Calculated properties

| crystal | space group | system | method | result |
|---|---|---|---|---|
| ScCuIn | P63/mmc | (11-20) surface, 4.5 Å film | r²SCAN+SOC | density of states within about 0.2 eV of the Fermi level 0.981 states/eV per atom |
| iridium | R-3m, rhombohedral | - | DFT (PBEsol) | density of states within about 0.2 eV of the Fermi level 1.037 states/eV per atom; mean Fermi velocity 5.504 10⁵ m/s |